Calculated properties

[r²SCANh] spinel CoFe2O4 in Fd-3m: r2SCANh band gap = 1.06 eV, difference between the direct and fundamental band gaps (r2SCANh) = 0.94 eV